{"formula": "CuRuF₆ (copper ruthenium fluoride)", "sg": "P-1", "xc": "r2SCAN", "root-mean-square displacement of fluorine atoms along a at 298 K [Å]": 0.115, "√⟨u_b²⟩ of F at 298 K [Å]": 0.115, "rms thermal displacement of F atoms parallel to c at 298 K [Å]": 0.117}
{"formula": "Li₄WO₅ (lithium tungsten oxide)", "sg": "P-1", "xc": "r2SCAN", "root-mean-square displacement of oxygen atoms along a at 298 K [Å]": 0.078, "√⟨u_b²⟩ of O at 298 K [Å]": 0.084, "rms thermal displacement of O atoms parallel to c at 298 K [Å]": 0.079}
{"formula": "BiIn₂SbO₈", "sg": "Cmmm", "xc": "r2SCAN", "root-mean-square displacement of antimony atoms along a at 298 K [Å]": 0.054, "√⟨u_b²⟩ of Sb at 298 K [Å]": 0.065, "rms thermal displacement of Sb atoms parallel to c at 298 K [Å]": 0.050, "root-mean-square displacement of oxygen atoms along a at 298 K [Å]": 0.085, "√⟨u_b²⟩ of O at 298 K [Å]": 0.098, "rms thermal displacement of O atoms parallel to c at 298 K [Å]": 0.068}
{"formula": "CaZrO3", "sg": "Cmcm", "xc": "r2SCAN", "root-mean-square displacement of oxygen atoms along a at 298 K [Å]": 0.073, "√⟨u_b²⟩ of O at 298 K [Å]": 0.075, "rms thermal displacement of O atoms parallel to c at 298 K [Å]": 0.080}
{"formula": "TbCrTeO₆", "sg": "P-31c", "xc": "r2SCAN+U", "rms thermal displacement of O atoms parallel to c at 298 K [Å]": 0.079, "r.m.s. amplitude of thermal vibration of O transverse to the c-axis at T = 298 K [Å]": 0.074}
{"formula": "strontium metaantimonate (SrSb₂O₆)", "sg": "P6₃/mcm", "xc": "r2SCAN", "rms thermal displacement of Sr atoms parallel to c at 298 K [Å]": 0.077, "r.m.s. amplitude of thermal vibration of Sr transverse to the c-axis at T = 298 K [Å]": 0.088, "rms thermal displacement of Sb atoms parallel to c at 298 K [Å]": 0.077, "r.m.s. amplitude of thermal vibration of Sb transverse to the c-axis at T = 298 K [Å]": 0.062, "rms thermal displacement of O atoms parallel to c at 298 K [Å]": 0.092, "r.m.s. amplitude of thermal vibration of O transverse to the c-axis at T = 298 K [Å]": 0.086}
{"formula": "Cu3TaTeSe3", "sg": "R3m", "xc": "r2SCAN", "rms thermal displacement of Cu atoms parallel to c at 298 K [Å]": 0.117, "r.m.s. amplitude of thermal vibration of Cu transverse to the c-axis at T = 298 K [Å]": 0.121, "rms thermal displacement of Ta atoms parallel to c at 298 K [Å]": 0.081, "r.m.s. amplitude of thermal vibration of Ta transverse to the c-axis at T = 298 K [Å]": 0.083, "rms thermal displacement of Te atoms parallel to c at 298 K [Å]": 0.089, "r.m.s. amplitude of thermal vibration of Te transverse to the c-axis at T = 298 K [Å]": 0.107}
{"formula": "Ag₃NbSe₂S₂", "sg": "Cmm2", "xc": "r2SCAN+rVV10", "root-mean-square displacement of selenium atoms along a at 298 K [Å]": 0.134, "√⟨u_b²⟩ of Se at 298 K [Å]": 0.157, "rms thermal displacement of Se atoms parallel to c at 298 K [Å]": 0.148, "root-mean-square displacement of sulfur atoms along a at 298 K [Å]": 0.155, "√⟨u_b²⟩ of S at 298 K [Å]": 0.130, "rms thermal displacement of S atoms parallel to c at 298 K [Å]": 0.143}
{"formula": "BaZn2(PO4)2", "sg": "P21/c", "xc": "r2SCAN", "root-mean-square displacement of phosphorus atoms along a at 298 K [Å]": 0.088, "√⟨u_b²⟩ of P at 298 K [Å]": 0.084, "rms thermal displacement of P atoms parallel to c at 298 K [Å]": 0.091, "root-mean-square displacement of oxygen atoms along a at 298 K [Å]": 0.121, "√⟨u_b²⟩ of O at 298 K [Å]": 0.119, "rms thermal displacement of O atoms parallel to c at 298 K [Å]": 0.121}
{"formula": "HfCrSi", "sg": "Pnma", "xc": "r2SCAN", "root-mean-square displacement of silicon atoms along a at 298 K [Å]": 0.064, "√⟨u_b²⟩ of Si at 298 K [Å]": 0.065, "rms thermal displacement of Si atoms parallel to c at 298 K [Å]": 0.073}
{"formula": "Ba2CaWN4", "sg": "Fddd", "xc": "r2SCAN", "root-mean-square displacement of barium atoms along a at 298 K [Å]": 0.101, "√⟨u_b²⟩ of Ba at 298 K [Å]": 0.090, "rms thermal displacement of Ba atoms parallel to c at 298 K [Å]": 0.114, "root-mean-square displacement of calcium atoms along a at 298 K [Å]": 0.105, "√⟨u_b²⟩ of Ca at 298 K [Å]": 0.092, "rms thermal displacement of Ca atoms parallel to c at 298 K [Å]": 0.079}
{"formula": "CaCr₂Se₄ (calcium chromium selenide)", "sg": "P2/m", "xc": "r2SCAN", "root-mean-square displacement of selenium atoms along a at 298 K [Å]": 0.085, "√⟨u_b²⟩ of Se at 298 K [Å]": 0.084, "rms thermal displacement of Se atoms parallel to c at 298 K [Å]": 0.091}
{"formula": "Na₅AmO₆ (sodium americium oxide)", "sg": "C2/m", "xc": "r2SCAN", "root-mean-square displacement of sodium atoms along a at 298 K [Å]": 0.139, "√⟨u_b²⟩ of Na at 298 K [Å]": 0.104, "rms thermal displacement of Na atoms parallel to c at 298 K [Å]": 0.139, "root-mean-square displacement of americium atoms along a at 298 K [Å]": 0.066, "√⟨u_b²⟩ of Am at 298 K [Å]": 0.065, "rms thermal displacement of Am atoms parallel to c at 298 K [Å]": 0.069}
{"formula": "ZnBe2S3", "sg": "Fdd2", "xc": "r2SCAN", "root-mean-square displacement of sulfur atoms along a at 298 K [Å]": 0.076, "√⟨u_b²⟩ of S at 298 K [Å]": 0.075, "rms thermal displacement of S atoms parallel to c at 298 K [Å]": 0.076}
{"formula": "LaIr2As2", "sg": "P4/nmm", "xc": "r2SCAN", "rms thermal displacement of La atoms parallel to c at 298 K [Å]": 0.074, "r.m.s. amplitude of thermal vibration of La transverse to the c-axis at T = 298 K [Å]": 0.073, "rms thermal displacement of Ir atoms parallel to c at 298 K [Å]": 0.072, "r.m.s. amplitude of thermal vibration of Ir transverse to the c-axis at T = 298 K [Å]": 0.072, "rms thermal displacement of As atoms parallel to c at 298 K [Å]": 0.070, "r.m.s. amplitude of thermal vibration of As transverse to the c-axis at T = 298 K [Å]": 0.069}
{"formula": "NiGeF₆", "sg": "P-31c", "xc": "r2SCAN+U", "rms thermal displacement of Ni atoms parallel to c at 298 K [Å]": 0.074, "r.m.s. amplitude of thermal vibration of Ni transverse to the c-axis at T = 298 K [Å]": 0.079, "rms thermal displacement of Ge atoms parallel to c at 298 K [Å]": 0.066, "r.m.s. amplitude of thermal vibration of Ge transverse to the c-axis at T = 298 K [Å]": 0.071, "rms thermal displacement of F atoms parallel to c at 298 K [Å]": 0.096, "r.m.s. amplitude of thermal vibration of F transverse to the c-axis at T = 298 K [Å]": 0.095}
{"formula": "LiMnVF₆ (lithium manganese vanadium fluoride)", "sg": "P4₂nm", "xc": "r2SCAN+U", "rms thermal displacement of Li atoms parallel to c at 298 K [Å]": 0.119, "r.m.s. amplitude of thermal vibration of Li transverse to the c-axis at T = 298 K [Å]": 0.146, "rms thermal displacement of Mn atoms parallel to c at 298 K [Å]": 0.085, "r.m.s. amplitude of thermal vibration of Mn transverse to the c-axis at T = 298 K [Å]": 0.100, "rms thermal displacement of V atoms parallel to c at 298 K [Å]": 0.078, "r.m.s. amplitude of thermal vibration of V transverse to the c-axis at T = 298 K [Å]": 0.083}
{"formula": "YGaTeO6", "sg": "P-31c", "xc": "r2SCAN", "rms thermal displacement of Y atoms parallel to c at 298 K [Å]": 0.060, "r.m.s. amplitude of thermal vibration of Y transverse to the c-axis at T = 298 K [Å]": 0.072, "rms thermal displacement of Ga atoms parallel to c at 298 K [Å]": 0.077, "r.m.s. amplitude of thermal vibration of Ga transverse to the c-axis at T = 298 K [Å]": 0.059, "rms thermal displacement of Te atoms parallel to c at 298 K [Å]": 0.060, "r.m.s. amplitude of thermal vibration of Te transverse to the c-axis at T = 298 K [Å]": 0.052}
{"formula": "scheelite-type ScVO4", "sg": "I41/a", "xc": "r2SCAN", "rms thermal displacement of Sc atoms parallel to c at 298 K [Å]": 0.072, "r.m.s. amplitude of thermal vibration of Sc transverse to the c-axis at T = 298 K [Å]": 0.072, "rms thermal displacement of V atoms parallel to c at 298 K [Å]": 0.078, "r.m.s. amplitude of thermal vibration of V transverse to the c-axis at T = 298 K [Å]": 0.061, "rms thermal displacement of O atoms parallel to c at 298 K [Å]": 0.083, "r.m.s. amplitude of thermal vibration of O transverse to the c-axis at T = 298 K [Å]": 0.084}
{"formula": "La₂YScSe₆ (lanthanum yttrium scandium selenide)", "sg": "P2₁/c", "xc": "r2SCAN+rVV10", "root-mean-square displacement of lanthanum atoms along a at 298 K [Å]": 0.114, "√⟨u_b²⟩ of La at 298 K [Å]": 0.089, "rms thermal displacement of La atoms parallel to c at 298 K [Å]": 0.116, "root-mean-square displacement of yttrium atoms along a at 298 K [Å]": 0.099, "√⟨u_b²⟩ of Y at 298 K [Å]": 0.089, "rms thermal displacement of Y atoms parallel to c at 298 K [Å]": 0.100}
{"formula": "ordered Li₂Sr₀.₅Ca₀.₅SiO₄", "sg": "Pbcm", "xc": "r2SCAN", "root-mean-square displacement of lithium atoms along a at 298 K [Å]": 0.097, "√⟨u_b²⟩ of Li at 298 K [Å]": 0.101, "rms thermal displacement of Li atoms parallel to c at 298 K [Å]": 0.098, "root-mean-square displacement of strontium atoms along a at 298 K [Å]": 0.074, "√⟨u_b²⟩ of Sr at 298 K [Å]": 0.080, "rms thermal displacement of Sr atoms parallel to c at 298 K [Å]": 0.104}
{"formula": "caesium ozonide (CsO₃)", "sg": "P2₁/c", "xc": "r2SCAN", "root-mean-square displacement of cesium atoms along a at 298 K [Å]": 0.175, "√⟨u_b²⟩ of Cs at 298 K [Å]": 0.184, "rms thermal displacement of Cs atoms parallel to c at 298 K [Å]": 0.180, "root-mean-square displacement of oxygen atoms along a at 298 K [Å]": 0.234, "√⟨u_b²⟩ of O at 298 K [Å]": 0.237, "rms thermal displacement of O atoms parallel to c at 298 K [Å]": 0.219}
{"formula": "MnZrSe₃ (manganese zirconium selenide)", "sg": "C2/m", "xc": "r2SCAN", "root-mean-square displacement of manganese atoms along a at 298 K [Å]": 0.137, "√⟨u_b²⟩ of Mn at 298 K [Å]": 0.136, "rms thermal displacement of Mn atoms parallel to c at 298 K [Å]": 0.135, "root-mean-square displacement of zirconium atoms along a at 298 K [Å]": 0.109, "√⟨u_b²⟩ of Zr at 298 K [Å]": 0.119, "rms thermal displacement of Zr atoms parallel to c at 298 K [Å]": 0.113}
{"formula": "PtSiSb", "sg": "P2₁/c", "xc": "r2SCAN", "root-mean-square displacement of antimony atoms along a at 298 K [Å]": 0.066, "√⟨u_b²⟩ of Sb at 298 K [Å]": 0.063, "rms thermal displacement of Sb atoms parallel to c at 298 K [Å]": 0.067}